Compound	Space group	System	Theory	Remark	Result	measured
TiSTe	-	atomically thin sheet	SevenNet-l3i5 (machine-learned potential)	-	frequency of the lowest Γ-point optical mode (negative values denote imaginary frequencies) 89.38 cm⁻¹	-
chalcopyrite AgInSe2	-	-	DFT (PBEsol)	-	frequency of the lowest Γ-point optical mode (negative values denote imaginary frequencies) 25.92 cm⁻¹	-
FePtNi2	R-3m	-	EAM (force field)	-	frequency of the lowest Γ-point optical mode (negative values denote imaginary frequencies) 65.25 cm⁻¹	-
GeBiAsTe4	I-4m2	-	PET-OMAD-S (machine-learned potential)	-	frequency of the lowest Γ-point optical mode (negative values denote imaginary frequencies) -126.7 cm⁻¹	-
ordered Ge0.5Sn0.5O2	Cmmm	-	rigid-ion Morse (force field)	-	frequency of the lowest Γ-point optical mode (negative values denote imaginary frequencies) 166.5 cm⁻¹	-
ZrTiN2	P4/mmm	+1% uniaxial strain along [001]	PET-OMat-S (machine-learned potential)	-	frequency of the lowest Γ-point optical mode (negative values denote imaginary frequencies) 214.6 cm⁻¹	-
Sn3PtS8	R-3m	+1.6% isotropic strain within the (0001) plane	vdW-DF	-	frequency of the lowest Γ-point optical mode (negative values denote imaginary frequencies) 65.41 cm⁻¹	-
MoSTe	R3m	-	DFT-LDA	-	frequency of the lowest Γ-point optical mode (negative values denote imaginary frequencies) 164.1 cm⁻¹	-
wurtzite CdO	-	-	SevenNet-0 (machine-learned potential)	-	frequency of the lowest Γ-point optical mode (negative values denote imaginary frequencies) 52.43 cm⁻¹	-
ordered Ge0.75Si0.25	P6_3mc	-2.4% isotropic strain within the (0001) plane	DFT (PBEsol)	-	frequency of the lowest Γ-point optical mode (negative values denote imaginary frequencies) 49.07 cm⁻¹	-
ordered W0.5Mo0.5SSe	-	atomically thin sheet	r2SCAN meta-GGA	-	frequency of the lowest Γ-point optical mode (negative values denote imaginary frequencies) 117.5 cm⁻¹	-
MnPdNi2	R3m	-	MACE-MPA-0 (machine-learned potential)	not the ground state	frequency of the lowest Γ-point optical mode (negative values denote imaginary frequencies) 79.33 cm⁻¹	-
MgCd2SSe2	Imm2	-2.4% isotropic strain within the (001) plane	PET-OMAD-S (machine-learned potential)	-	frequency of the lowest Γ-point optical mode (negative values denote imaginary frequencies) 38.05 cm⁻¹	-
NbWS2Se2	P-6m2	-	GFN1-xTB (tight binding)	-	frequency of the lowest Γ-point optical mode (negative values denote imaginary frequencies) 14.84 cm⁻¹	-
Ba2YNbO6	Fm-3m	-1% isotropic strain within the (111) plane	DFT (PBEsol)	-	frequency of the lowest Γ-point optical mode (negative values denote imaginary frequencies) -108.6 cm⁻¹; average high-frequency dielectric constant 4.883; orientationally averaged refractive index in the long-wavelength limit 2.210; birefringence (ne − no) 0.004	-
ordered MgS0.5Se0.5	R-3m	+2.4% isotropic strain within the (11-20) plane	PET-OMat-S (machine-learned potential)	-	frequency of the lowest Γ-point optical mode (negative values denote imaginary frequencies) 108.7 cm⁻¹	-
ordered CdS0.5Se0.5	P-4m2	shear strain of +2.4% between the [100] and [001] directions	MACE-MPA-0 (machine-learned potential)	-	frequency of the lowest Γ-point optical mode (negative values denote imaginary frequencies) 43.22 cm⁻¹	-
ordered InP0.25As0.75	R3m	-	GFN1-xTB (tight binding)	-	frequency of the lowest Γ-point optical mode (negative values denote imaginary frequencies) 10.04 cm⁻¹	-
SrCu2O3	Cmmm	at 4.5 GPa	DFT (PBEsol)	-	frequency of the lowest Γ-point optical mode (negative values denote imaginary frequencies) 121.4 cm⁻¹	-
rock-salt TiC	Fm-3m	uniaxial [001] strain of +2%, laterally clamped	MACE-MPA-0 (machine-learned potential)	-	frequency of the lowest Γ-point optical mode (negative values denote imaginary frequencies) 410.6 cm⁻¹	-
Hf2TiO6	Immm	-	DFT (PBEsol)	-	frequency of the lowest Γ-point optical mode (negative values denote imaginary frequencies) -181.1 cm⁻¹	-
ScTaCl8	P2	-	PET-OMat-S+D3(BJ) (machine-learned potential)	-	frequency of the lowest Γ-point optical mode (negative values denote imaginary frequencies) 44.30 cm⁻¹	-
HfO2	P42/nmc	-2.4% biaxial strain in the (001) plane	DFT (PBEsol)	-	frequency of the lowest Γ-point optical mode (negative values denote imaginary frequencies) 115.4 cm⁻¹; average high-frequency dielectric constant 5.131	unstrained HfO2 (phase not stated): electronic permittivity = 4 (from refractive index squared)
Nb6InSi	Pm-3	-	MACE-MPA-0 (machine-learned potential)	-	frequency of the lowest Γ-point optical mode (negative values denote imaginary frequencies) 77.30 cm⁻¹	-